MgNiCuIn [F-43m, #216]
functional: r2SCAN
mean Bader charge on magnesium atoms: 1.59 e
mean Bader charge on nickel atoms: -0.86 e
mean Bader charge on copper atoms: -0.63 e
mean Bader charge on indium atoms: -0.09 e

BaNb$_{3}$O$_{7}$N [Cm, #8]
functional: r2SCAN
mean Bader charge on barium atoms: 1.64 e
mean Bader charge on niobium atoms: 2.76 e
mean Bader charge on oxygen atoms: -1.21 e
mean Bader charge on nitrogen atoms: -1.45 e

La$_{2}$Te$_{4}$O$_{11}$ [C2/c, #15]
functional: r2SCAN
mean Bader charge on lanthanum atoms: 2.28 e
mean Bader charge on tellurium atoms: 2.34 e
mean Bader charge on oxygen atoms: -1.26 e

MoPd$_{4}$Pt [P2/m, #10]
functional: r2SCAN
mean Bader charge on molybdenum atoms: 0.98 e
mean Bader charge on palladium atoms: -0.12 e
mean Bader charge on platinum atoms: -0.52 e

PbUSiO6·H2O [P21/c]
functional: r2SCAN
mean Bader charge on lead atoms: 1.51 e
mean Bader charge on uranium atoms: 3.08 e
mean Bader charge on hydrogen atoms: 0.62 e
mean Bader charge on silicon atoms: 3.31 e
mean Bader charge on oxygen atoms: -1.31 e

NaHgScBr$_{6}$ [P-31c, #163]
functional: r2SCAN+rVV10
mean Bader charge on sodium atoms: 0.88 e
mean Bader charge on mercury atoms: 0.80 e
mean Bader charge on scandium atoms: 1.94 e
mean Bader charge on bromine atoms: -0.60 e

Y$_{4}$Ge$_{3}$ [I-43d, #220]
functional: r2SCAN
mean Bader charge on yttrium atoms: 1.62 e
mean Bader charge on germanium atoms: -2.15 e

C$_{16}$H$_{17}$NO$_{2}$S [P2$_{1}$, #4]
functional: r2SCAN+rVV10
mean Bader charge on carbon atoms: -0.01 e
mean Bader charge on hydrogen atoms: 0.06 e
mean Bader charge on oxygen atoms: -1.38 e
mean Bader charge on nitrogen atoms: -1.19 e
mean Bader charge on sulfur atoms: 3.06 e

AgBi$_{2}$PdO$_{6}$ [R3, #146]
functional: r2SCAN
mean Bader charge on silver atoms: 0.80 e
mean Bader charge on bismuth atoms: 2.02 e
mean Bader charge on palladium atoms: 1.45 e
mean Bader charge on oxygen atoms: -1.05 e

TiNb2O7 [P1]
functional: r2SCAN
mean Bader charge on titanium atoms: 2.36 e
mean Bader charge on niobium atoms: 2.89 e
mean Bader charge on oxygen atoms: -1.16 e

Y2PtZn [Fm-3m]
functional: r2SCAN
mean Bader charge on yttrium atoms: 1.64 e
mean Bader charge on platinum atoms: -2.32 e
mean Bader charge on zinc atoms: -0.97 e

La$_{6}$Ru$_{3}$Au [P2$_{1}$/m, #11]
functional: r2SCAN
mean Bader charge on lanthanum atoms: 1.13 e
mean Bader charge on ruthenium atoms: -1.77 e
mean Bader charge on gold atoms: -1.46 e

HfCo$_{4}$Rh [F-43m, #216]
functional: r2SCAN
mean Bader charge on hafnium atoms: 1.67 e
mean Bader charge on cobalt atoms: -0.23 e
mean Bader charge on rhodium atoms: -0.73 e

AgAuZn$_{4}$ [F-43m, #216]
functional: r2SCAN
mean Bader charge on silver atoms: -0.01 e
mean Bader charge on gold atoms: -0.63 e
mean Bader charge on zinc atoms: 0.16 e

IrPtB [P2$_{1}$/m, #11]
functional: r2SCAN
mean Bader charge on iridium atoms: -0.18 e
mean Bader charge on platinum atoms: -0.29 e
mean Bader charge on boron atoms: 0.46 e

ScNiRhSi$_{2}$ [I-4m2, #119]
functional: r2SCAN
mean Bader charge on scandium atoms: 1.63 e
mean Bader charge on nickel atoms: -0.39 e
mean Bader charge on rhodium atoms: -1.37 e
mean Bader charge on silicon atoms: 0.06 e

BiCuPtSe$_{3}$ [P2$_{1}$2$_{1}$2$_{1}$, #19]
functional: r2SCAN
mean Bader charge on bismuth atoms: 1.05 e
mean Bader charge on copper atoms: 0.42 e
mean Bader charge on platinum atoms: -0.09 e
mean Bader charge on selenium atoms: -0.46 e

Ba6Pt3Sb [P21/m]
functional: r2SCAN
mean Bader charge on barium atoms: 1.15 e
mean Bader charge on platinum atoms: -1.70 e
mean Bader charge on antimony atoms: -1.80 e

Ag14InSb [Amm2]
functional: r2SCAN
mean Bader charge on silver atoms: -0.03 e
mean Bader charge on indium atoms: 0.41 e
mean Bader charge on antimony atoms: -0.04 e

W$_{4}$MoO$_{12}$ [P1, #1]
functional: r2SCAN+U
mean Bader charge on tungsten atoms: 2.93 e
mean Bader charge on molybdenum atoms: 2.29 e
mean Bader charge on oxygen atoms: -1.17 e

MgCu2P2 [P-3m1]
functional: r2SCAN
mean Bader charge on magnesium atoms: 1.66 e
mean Bader charge on copper atoms: 0.31 e
mean Bader charge on phosphorus atoms: -1.14 e

Cs$_{2}$HgSe$_{2}$ [Pbam, #55]
functional: r2SCAN+rVV10
mean Bader charge on cesium atoms: 0.78 e
mean Bader charge on mercury atoms: 0.18 e
mean Bader charge on selenium atoms: -0.87 e

CeBiNpN2 [I4mm]
functional: r2SCAN
mean Bader charge on cerium atoms: 1.89 e
mean Bader charge on bismuth atoms: -0.95 e
mean Bader charge on neptunium atoms: 2.02 e
mean Bader charge on nitrogen atoms: -1.48 e

PdPt$_{2}$Sn$_{4}$ [C2/m, #12]
functional: r2SCAN
mean Bader charge on palladium atoms: -0.59 e
mean Bader charge on platinum atoms: -1.07 e
mean Bader charge on tin atoms: 0.68 e

Ba$_{2}$Ag$_{2}$In [C2/m, #12]
functional: r2SCAN
mean Bader charge on barium atoms: 1.14 e
mean Bader charge on silver atoms: -0.94 e
mean Bader charge on indium atoms: -0.40 e

MoNi$_{9}$In$_{2}$ [P4/mmm, #123]
functional: r2SCAN
mean Bader charge on molybdenum atoms: 0.79 e
mean Bader charge on nickel atoms: -0.21 e
mean Bader charge on indium atoms: 0.53 e

Zr$_{2}$Ir$_{3}$Al$_{9}$ [Cmcm, #63]
functional: r2SCAN
mean Bader charge on zirconium atoms: 1.38 e
mean Bader charge on iridium atoms: -5.34 e
mean Bader charge on aluminum atoms: 1.48 e

Cs2TlIrCl6 [Fm-3m]
functional: r2SCAN+rVV10
mean Bader charge on cesium atoms: 0.88 e
mean Bader charge on thallium atoms: 0.79 e
mean Bader charge on iridium atoms: 1.03 e
mean Bader charge on chlorine atoms: -0.60 e

Cu$_{3}$VTe$_{3}$S [R3m, #160]
functional: r2SCAN
mean Bader charge on copper atoms: 0.26 e
mean Bader charge on vanadium atoms: 1.24 e
mean Bader charge on tellurium atoms: -0.41 e
mean Bader charge on sulfur atoms: -0.81 e

Mg$_{2}$Ru$_{2}$As [P4/mbm, #127]
functional: r2SCAN
mean Bader charge on magnesium atoms: 1.57 e
mean Bader charge on ruthenium atoms: -1.33 e
mean Bader charge on arsenic atoms: -0.49 e

La$_{3}$Mg$_{2}$Bi$_{6}$ [C2/m, #12]
functional: r2SCAN+rVV10
mean Bader charge on lanthanum atoms: 1.50 e
mean Bader charge on magnesium atoms: 1.47 e
mean Bader charge on bismuth atoms: -1.24 e

CsBaNbO$_{4}$ [P2$_{1}$/m, #11]
functional: r2SCAN+rVV10
mean Bader charge on cesium atoms: 0.87 e
mean Bader charge on barium atoms: 1.59 e
mean Bader charge on niobium atoms: 2.58 e
mean Bader charge on oxygen atoms: -1.26 e